DFT results

## PtAl2 (Fm-3m), fluorite-type structure, under a constant hydrostatic pressure of 4 GPa, in shear on (001) along [110], other stresses relaxed, stress and strain counted from the hydrostatic state
r²SCAN results
remark: past the first instability in r2SCAN
distance between the Al-Al neighbours that the load stretches most (at 10.5% shear strain): 3.082 Å
distance between the Al-Al neighbours that the load stretches most (at 14% shear strain): 3.149 Å
distance between the Al-Al neighbours that the load stretches most (at 17.5% shear strain): 3.225 Å
distance between the Al-Al neighbours that the load stretches most (at 21% shear strain): 3.300 Å
distance between the Al-Al neighbours that the load stretches most (at 24.5% shear strain): 3.374 Å
distance between the Al-Al neighbours that the load stretches most (at 28% shear strain): 3.450 Å